Q: What does r2SCAN on HSE06 geometries give for the point defect Hg_C in cubic C (carbon) in Fd-3m, no. 227 (charge 0, spin 1, about C2v symmetry, nucleus: C with 4 C at 1.49 to 1.57 Å, 1.49 Å from the atom with the most spin, mean of 4 alike) (remark: in a test radical the isotropic part was over 25% off the all-electron value)?
A: The carbon-13 contact hyperfine coupling is -9.70 MHz and the dipolar part of the ¹³C hyperfine interaction, (A∥ − A_iso)/2 is 0.70 MHz.

Task: estimate the r2SCAN on HSE06 geometries result for Cl on C's site next to Ga on Si's site in 4H-SiC in P63mc (4H polytype, charge +1, spin 1/2, on the hexagonal site of C and the hexagonal site of Si, about Cs symmetry, nucleus: C with 4 Si at 1.88 to 1.90 Å, 4.39 Å from the atom with the most spin) (remark: in a test radical the isotropic part was over 25% off the all-electron value).
Answer: carbon-13 contact hyperfine coupling 20.1 MHz and dipolar part of the ¹³C hyperfine interaction, (A∥ − A_iso)/2 1.75 MHz